Computed values

substitutional N on an O site near the amorphous Al₂O₃/amorphous InGa₃Zn₂O₈ interface, a-InGa₃Zn₂O₈ side, 6.3 Å from interface 1, local coordination 1 Ga + 2 In + 1 Zn
functional: HISS
remark: one site in one model; a metastable level in HSE06; the same calculation in HSE06 missed its lab check
(0/-1) charge transition level above the a-InGa₃Zn₂O₈ VBM: 2.50 eV

interstitial O near the interface of amorphous HfO2 on amorphous InGa3Zn2O8, 0.3 Å into the amorphous InGa3Zn2O8 from interface 1, bonded to 1 O + 2 Zn at charge +1, bonded to 2 Hf + 2 Zn at charge -2
functional: TASK
remark: one site in one model; includes a wider rearrangement of the stack; the same calculation in HSE06 missed its lab check
(0/-2) charge transition level above the a-InGa₃Zn₂O₈ VBM: 1.17 eV